DFT results

Formula & Space group & System & Theory & Result \\
\hline
BaYCuFeO$_{5}$ & P4mm, no. 99 & - & r²SCAN+U & density 6.10 g/cm³; energy above competing phases -1 meV/atom \\
HfTiCrMn$_{3}$ & R3m, no. 160 & - & r2SCAN & density 8.30 g/cm³; energy above competing phases 8 meV/atom; cohesive energy 4.17 eV/atom; states at Fermi level 0.47 per eV per atom \\
LiAc$_{2}$AgAs$_{2}$Te & R3m, no. 160 & - & r²SCAN+rVV10 & density 7.02 g/cm³; cohesive energy 4.32 eV/atom \\
Sr$_{2}$YGaO$_{5}$ & C2/m, no. 12 & nonmagnetic calculation & r²SCAN+U & density 5.39 g/cm³ \\